DFT results

ordered LiTa₀.₅Nb₀.₅O₃ [R3̄], +2% strain along [11̄00], no Poisson relaxation by GGA-PBEsol (remark: doubtful) → hole eff. mass (directional harmonic avg.) 1.732 m0
ordered GaTe₀.₂₅Se₀.₅S₀.₂₅ [P3m1], uniaxial [112̄0] strain of -1% by PBE+D3(BJ) (remark: doubtful: the gap is so narrow that the bands may be inverted) → electron band mass 0.12 m0